Calculated properties

At the DFT (r2SCAN) level, V4SiC2As in P-6m2, hexagonal shows a ⟨q_Bader⟩(V) of 1.30 e, a ⟨q_Bader⟩(Si) of -0.78 e, a ⟨q_Bader⟩(C) of -1.75 e and a ⟨q_Bader⟩(As) of -0.92 e. According to DFT (r2SCAN), yttrium zirconium iridium germanide (Y2ZrIr4Ge3) in P-4m2, tetragonal has a ⟨q_Bader⟩(Y) of 1.81 e, a ⟨q_Bader⟩(Zr) of 1.59 e, a ⟨q_Bader⟩(Ir) of -1.35 e and a ⟨q_Bader⟩(Ge) of 0.06 e.